When monoclinic ordered MgSn0.5Si0.5O3 [Cc, #9] is calculated with rigid-ion Morse (force field), the modulus of rigidity (Hill average) is 61.06 GPa, the Hill Young's modulus E_H is 157.8 GPa, the maximum zone-centre vibrational frequency of the computational cell is 860.3 cm^-1, the Poisson's ratio from the Hill-averaged bulk and shear moduli is 0.292, the longitudinal sound speed in the polycrystalline material is 6.875 km/s and the transverse sound velocity v_t of the polycrystalline aggregate is 3.727 km/s.
We ran PBE on the (100) surface of Co2AgCu4 [C2/m] (10.5 Å film) and found that its net spin moment is 0.50 Bohr magnetons per atom.